DFT results

Ga5Al2As5Sb2 (space group Cm), neutral Sb vacancy (next to 4 Ga), 42-atom cell by HSE -> computed energy gap between occupied and unoccupied states 0.000 eV, largest local spin magnetic moment μ_spin 0.102 μB